First-principles data

Si(111) with one F bonded to every outermost Si atom, etch step (*Si)3SiF + H2O(g) + H2O(g) → (*Si)3Si(OH) + HF(g) + H2O(g) (H2O replacing F, with a second H2O as the proton's relay), 1.15 nm^2 surface supercell by r²SCAN+rVV10 => zero-point correction to the activation barrier (from the adsorbed state) -0.06 eV, zero-point correction to the transition-state energy (relative to the separated reactants) 0.15 eV, zero-point correction to the co-adsorption energy of both molecules before reaction 0.21 eV, zero-point correction to the reaction energy (from the separated reactants to the separated products) -0.02 eV
F/α-cristobalite SiO2(101) at a coverage of 4.9 nm⁻², etch step (*O)3SiF + HF(g) → (*O)2SiF2 + *OH (HF breaking the Si-O back bond), supercell cross-section 1.63 nm² by r²SCAN+rVV10 => zero-point correction to the activation barrier (from the adsorbed state) -0.06 eV, zero-point correction to the transition-state energy (relative to the separated reactants) 0.01 eV, zero-point correction to the adsorption energy before reaction 0.06 eV, zero-point correction to the reaction energy (from the separated reactants to the product) 0.10 eV